DFT results

Compound & Theory & new Ge–C bond length in the first product [Å] & Ge-C Mayer BO (bond formed, product 1) & Hirshfeld charge of Ge in the first product [e] & Length of the newly formed Ga–Cl bond in the second product [Å] & BO_Mayer(Ga–Cl) of the new bond in product 2 & Hirshfeld charge of the gallium atom in the second product [e] \\
\hline
the gas-phase ligand exchange GeCl4 + Ga(CH3)3 → GeCl3CH3 + Ga(CH3)2Cl & ωB97X-D3(BJ) & 1.92 & 1.09 & 0.43 & 2.17 & 1.04 & 0.53 \\